DFT results

CsInBiH (P3m1) | DFT-HSE06 | effective mass of electrons 0.04 m0
orthorhombic CsF7LaLu (Amm2) | DFT-PBEsol (remark: doubtful: two programs disagree under PBEsol) | effective mass of electrons 0.70 m0
SrZrAs2O8 (C2/m) | rMGGAC (remark: doubtful) | effective mass of electrons 1.06 m0
Ga3PAsSb (P3m1) | HISS | effective mass of electrons 0.16 m0
monoclinic Ba2BiO2SbTe3 (Cm) | DFT-r2SCAN | effective mass of electrons 0.28 m0
monoclinic OS5Zn6 (Pm) | DFT-PBEsol | effective mass of electrons 0.17 m0
orthorhombic Hg2MgSe3 (Cmc21) | DFT-PBEsol (remark: doubtful: the gap is so narrow that the bands may be inverted) | effective mass of electrons 0.03 m0
monoclinic K2PdS3 (C2/m) | BLYP (remark: doubtful) | effective mass of electrons 2.45 m0
orthorhombic Cs2NbO6Ta (Imm2) | MS0 | effective mass of electrons 1.03 m0
trigonal HgMgS2 (P3m1) | DFT-PBEsol | effective mass of electrons 0.10 m0
CsPdO6Cl (P312) | MN12-L (remark: doubtful) | effective mass of electrons 2.89 m0
rhombohedral Ag2CaCl6Ge (R3) | DFT-PBEsol | effective mass of electrons 1.25 m0
rhombohedral Li2PRb (R-3m) | DFT-HSE06 | effective mass of electrons 0.26 m0
trigonal NiO6SrTe (P312) | MGGAC | effective mass of electrons 2.44 m0
triclinic BaPtSe6 (P-1) | DFT-r2SCAN (remark: doubtful) | effective mass of electrons 0.51 m0
rhombohedral CdMg2Se4Zn (R3m) | mBJ | effective mass of electrons 0.22 m0
tetragonal Ag2LiS4Sb (I-4) | DFT-PBEsol | effective mass of electrons 0.17 m0
monoclinic AlS2Sb3Se4 (Cm) | DFT-PBEsol | effective mass of electrons 0.49 m0
K2NaAs (F-43m) | DFT-PBEsol | effective mass of electrons 0.09 m0
PbMgC2O6 (R-3) | DFT-PBEsol (remark: doubtful) | effective mass of electrons 1.26 m0
orthorhombic AsBePSn (I212121) | DFT-PBEsol | effective mass of electrons 0.30 m0
SrBeSi2As4 (I-4) | DFT-r2SCAN (remark: doubtful: the gap is so narrow that the bands may be inverted) | effective mass of electrons 0.10 m0
tetragonal CsNa2RbS2 (P4mm) | PBEsol+D4 | effective mass of electrons 0.28 m0
tetragonal CuLiO4Sr2 (P4/mmm) | M11-L | effective mass of electrons 1.16 m0
orthorhombic CdMg2Se2Te2Zn (Pmm2) | DFT (LDA) | effective mass of electrons 0.13 m0
cubic Li3O4Rb5 (P-43m) | MGGAC | effective mass of electrons 0.47 m0
Ca3PtO4 (I4/mmm) | DFT-r2SCAN | effective mass of electrons 0.82 m0
monoclinic Be2CdSe4Zn (Pm) | r2SCAN+D3(BJ)-ATM | effective mass of electrons 0.20 m0
rhombohedral B2O6SnTi (R-3) | DFT-r2SCAN (remark: doubtful) | effective mass of electrons 2.14 m0
monoclinic AlGaO8V2 (Cm) | HSE12 (remark: doubtful) | effective mass of electrons 2.14 m0
orthorhombic AgCuS4W (I222) | DFT (LDA) | effective mass of electrons 0.62 m0
orthorhombic C3Ca3Se (Cmmm) | DFT-PBEsol | effective mass of electrons 0.37 m0